Cd4Hg2SSe5 in #146, neutral missing Cd atom (v_Cd) (site 1 of 2), 24-atom supercell, elemental reference states by SevenNet-l3i5 (machine-learned potential) -> formation enthalpy 2.64 eV
Zn6STe5 in Pm, neutral Te vacancy (site 2 of 5), 24-atom cell, from the pure elements by r²SCAN -> formation enthalpy 3.36 eV
GdCu4In in F-43m, neutral Gd vacancy, 24-atom cell, from the pure elements by GGA-PBEsol -> formation enthalpy 2.73 eV
Rb4AuBr3 in #65, neutral native Br interstitial (Br_i), 32-atom supercell, elemental reference states by HSE (remark: doubtful: it includes the strain energy of another functional's geometry) -> formation enthalpy -1.32 eV
TiBr2 in C2/m, neutral Ti interstitial, 36-atom cell, Ti-rich by SevenNet-0+D3(BJ) (machine-learned potential) -> formation enthalpy 1.20 eV
NbPt6Sn in #123, neutral Pt on the Nb site (Pt_Nb), 32-atom supercell, elemental reference states by GGA-PBEsol -> formation enthalpy 1.85 eV
Ga2SbBi in #115, neutral missing Bi atom (v_Bi), 32-atom supercell, elemental reference states by r²SCAN (remark: doubtful) -> formation enthalpy 2.41 eV
CsMgBr3 (cesium magnesium bromide) in #194, neutral missing Cs atom (v_Cs), 30-atom supercell, elemental reference states by HSE (remark: doubtful: it includes the strain energy of another functional's geometry) -> formation enthalpy 5.68 eV
La3Cu4P4 in #71, neutral O interstitial (O_i), 33-atom supercell, elemental reference states by r²SCAN+D3(BJ)-ATM (remark: doubtful: it includes the strain energy of another functional's geometry) -> formation enthalpy -4.23 eV
sodalite-type Cd4Al6O12S, neutral He interstitial (He_i), 46-atom supercell, elemental reference states by MS0 (remark: doubtful: it includes the strain energy of another functional's geometry) -> formation enthalpy 0.33 eV
NaYP2S6 in #2, neutral missing P atom (v_P) (site 1 of 2), 40-atom supercell, elemental reference states by r²SCAN -> formation enthalpy 3.45 eV
Sc4Ir3Ag in #123, neutral missing Ag atom (v_Ag), 32-atom supercell, elemental reference states by PET-MAD-S 1.6 (machine-learned potential) -> formation enthalpy 1.31 eV
Mg3Cu2Zn2P4 in #164, neutral missing Zn atom (v_Zn), 33-atom supercell, elemental reference states by MACE-MPA-0 (machine-learned potential) -> formation enthalpy 0.25 eV
La2MnIr3Si4 in P-4m2, neutral Mn-on-La antisite, 30-atom cell, from the pure elements by GGA-PBEsol -> formation enthalpy 3.60 eV
PdAu3Al in #12, neutral N interstitial (N_i), 30-atom supercell, elemental reference states by GGA-PBEsol -> formation enthalpy 1.73 eV
HfGe2Si3N8 in #166, neutral Si on the Ge site (Si_Ge), 28-atom supercell, elemental reference states by GGA-PBEsol -> formation enthalpy -1.74 eV
Ta2Nb3VC3 in #156, neutral Nb on the Ta site (Nb_Ta) (site 2 of 2), 36-atom supercell, elemental reference states by r²SCAN-L (remark: doubtful: it includes the strain energy of another functional's geometry) -> formation enthalpy 0.16 eV
Ta2W3MoN6 in P3m1, neutral N vacancy (next to 4 W), 48-atom cell, from the pure elements by GGA-PBEsol -> formation enthalpy 1.25 eV
FePtPd2Ni4 in #47, neutral Fe on the Ni site (Fe_Ni) (next to 4 Ni, 4 Pd and 4 Pt), 32-atom supercell, elemental reference states by GGA-PBEsol -> formation enthalpy -0.24 eV
K5AuI4 in #139, neutral missing K atom (v_K) (next to 4 Au and 2 I), 30-atom supercell, elemental reference states by GGA-PBEsol -> formation enthalpy 3.68 eV
Ag2SnGeTe4 in Fmm2, neutral Te vacancy (site 1 of 2), 32-atom cell, from the pure elements by PET-OMAD-S (machine-learned potential) (remark: doubtful: it relaxed to a cell whose proportions differ from the given one's by over 8%) -> formation enthalpy 0.43 eV
K2AgCuF6 in #139, neutral native Cu interstitial (Cu_i), 30-atom supercell, elemental reference states by PET-OMat-S (machine-learned potential) -> formation enthalpy 0.51 eV
Ga6NP5 in #156, neutral missing Ga atom (v_Ga) (site 3 of 6), 48-atom supercell, elemental reference states by LDA (remark: doubtful: it includes the strain energy of another functional's geometry) -> formation enthalpy 4.12 eV
Cs3MnO3 in P1, neutral Cs vacancy (5-fold site), 28-atom cell, from the pure elements by r²SCAN -> formation enthalpy 1.12 eV
CrNi14Cu in #123, neutral Cr on the Ni site (Cr_Ni) (site 1 of 5), 32-atom supercell, elemental reference states by r²SCAN (remark: doubtful) -> formation enthalpy 0.23 eV
SrScPd2Al in #119, neutral O interstitial (O_i), 25-atom supercell, elemental reference states by SevenNet-0 (machine-learned potential) -> formation enthalpy -3.05 eV
SrAuZnSi2 in #119, neutral missing Au atom (v_Au), 25-atom supercell, elemental reference states by MS0 (remark: doubtful: it includes the strain energy of another functional's geometry) -> formation enthalpy 1.60 eV
Zr2PdSi2 in #127, neutral native Si interstitial (Si_i), 40-atom supercell, elemental reference states by HSE (remark: doubtful: it includes the strain energy of another functional's geometry) -> formation enthalpy 1.15 eV
HfPtS4 in #164, neutral missing Pt atom (v_Pt), 24-atom supercell, elemental reference states by r²SCAN+D3(BJ) -> formation enthalpy 4.13 eV
Zr2AuAg in #123, neutral missing Zr atom (v_Zr), 32-atom supercell, elemental reference states by MACE-MPA-0 (machine-learned potential) -> formation enthalpy 1.75 eV
Ba2ZnGa4Ge3 in P-4m2, neutral Ba vacancy, 30-atom cell, from the pure elements by r²SCAN+SOC (remark: doubtful: it includes the strain energy of another functional's geometry) -> formation enthalpy 3.06 eV
BeCd3Zn2Te6 in #1, neutral missing Zn atom (v_Zn) (site 2 of 2), 24-atom supercell, elemental reference states by r²SCAN (remark: doubtful: it includes the strain energy of another functional's geometry) -> formation enthalpy 2.44 eV